compound & space group & case & method & remark & result \\
\hline
AlN & P6$_{3}$mc & Al primary knock-on atom (PKA), wurtzite (B4), 4-fold coordinated by N, 192-atom box at 0 K, initial momentum tilted about 3° from [11$\bar{2}$0] and 33° from the bond vector toward a neighbor, with the Al atom 3.1 Å ahead lying 0.2 Å off the recoil axis, one simulation with 61.6 eV transferred to the struck atom & RPBE on r2SCAN geometries & not checked against measurements & excess potential energy ΔE$_{pot}$ over the pristine lattice at the trajectory's highest-energy snapshot 42.69 eV \\
Si3N4 & - & recoiling N atom, β-Si3N4 structure, off the threefold axes, bonded to 3 Si, 182-atom cell at 0 K, kicked along [-0.28 -0.4 0.68 1], 27° from pointing at a bonded neighbour, on a line that passes 0.5 Å from the N atom 2.8 Å ahead, one trajectory after a recoil of 27.1 eV & HSE06 on r2SCAN geometries & not checked against measurements & excess potential energy ΔE$_{pot}$ over the pristine lattice at the trajectory's highest-energy snapshot 20.40 eV \\
Si & Fd$\bar{3}$m & Si primary knock-on atom (PKA), E$_{PKA}$ = 22.6 eV, one run, T = 0 K, 144 atoms, CN = 4 (Si), initial velocity along [-1 0.19 0], 47° off the PKA→bonded neighbor vector, impact parameter b = 1.5 Å to Si 4.3 Å ahead & RPBE on r2SCAN geometries & not checked against measurements & excess potential energy ΔE$_{pot}$ over the pristine lattice at the trajectory's highest-energy snapshot 18.04 eV \\
HfO$_{2}$ & - & O primary knock-on atom (PKA), monoclinic baddeleyite structure, axes a < b < c, β = 99°, bonded to 3 Hf, 192-atom cell at 0 K, kicked about 3° off the line of one of its bonds, away from that neighbour, 33° from pointing at a bonded neighbour, 112° from the c axis, on a line that passes 1.0 Å from the O atom 2.3 Å ahead, one trajectory after a recoil of 29.7 eV & r2SCAN molecular dynamics & - & potential energy relative to the perfect crystal at 2.97 fs 4.34 eV; potential energy relative to the perfect crystal at 4.18 fs 8.98 eV; potential energy relative to the perfect crystal at 5.45 fs 14.18 eV; potential energy relative to the perfect crystal at 8.44 fs 14.64 eV; potential energy relative to the perfect crystal at 12.98 fs 14.23 eV; potential energy relative to the perfect crystal at 19.21 fs 15.90 eV \\
SiC & P6$_{3}$mc & C primary knock-on atom (PKA), 4H, one of the symmetry-inequivalent sites, CN = 4 (Si), 192-atom box, 0 K, E$_{PKA}$ = 42.8 eV, directed toward a NN ~3° off the bond line, 3° to the closest NN direction, 68° to c, impact parameter b = 0.1 Å for Si at 1.9 Å downrange, single run & r²SCAN & not checked against measurements & excess potential energy ΔE$_{pot}$ over the pristine lattice at the trajectory's highest-energy snapshot 34.37 eV \\